Calculated properties

Br3GeRb(11-20) (R3c, no. 161), against: TiO2 by HSE06, as a correction to r2SCAN+rVV10 (remark: a learned potential puts a cut that couldn't be used 0.07 J/m² lower) => ionization energy (HSE06) 5.01 eV, electron affinity (EA) from the HSE06 hybrid functional 3.47 eV
AlSbTe3 (P-3m1, no. 164) by rev-vdW-DF2 => calculated density 5.32 g cm⁻³, energy relative to the most stable decomposition products 51 meV per atom
Al16O32Sn7Zn (Pm, no. 6) by r2SCANh => calculated SOC-corrected band gap 4.46 eV, calculated density 3.88 g cm⁻³, energy relative to the most stable decomposition products 113 meV per atom
CdMg2Se2Te (Pmn21, no. 31) by r2SCAN+rVV10 => bulk modulus B_0 47 GPa
Al13Ga8Li8Mg2N31SiSr8 (P1, no. 1) by r²SCAN => V/N 12.0 Å³/atom
AtFr (Pm-3m, no. 221) by HSE => calculated smallest valence-to-conduction band separation at the same k-point 3.55 eV
LiO4TaZn (Imma, no. 74) by r²SCAN => bulk modulus B_0 135 GPa
Al8Fe5 (I4/m, no. 87) by r²SCAN => bulk modulus B_0 124 GPa
Al2CuLi (Fm-3m, no. 225) by r²SCAN => formation energy per atom -0.20 eV atom⁻¹
GeS2 (I213, no. 199) by r2SCAN+rVV10 => calculated density 2.55 g cm⁻³, energy relative to the most stable decomposition products 38 meV per atom, crystal binding energy relative to isolated atoms 3.77 eV atom⁻¹ [measured: GeS2 (orthorhombic, Fdd2): density = 2.94 g/cm³ (single crystal); GeS2 (phase not stated): cohesive energy = 3.63 eV per atom (heats of formation)]
As2MoNbS4(001) (P21/c, no. 14) by r²SCAN => surface energy 0.05 J m-2
Y3InAs2Te2 (R-3m) by r²SCAN => mean specific surface energy of the Wulff polyhedron 0.22 J m-2, relative area of the most exposed facet family in the Wulff construction 71 %, flatness of the equilibrium crystal shape 5.03, elongation of the equilibrium morphology 1, ECS sphericity 0.60, energy of formation of a 5 nm nanocrystal -1.374 eV atom⁻¹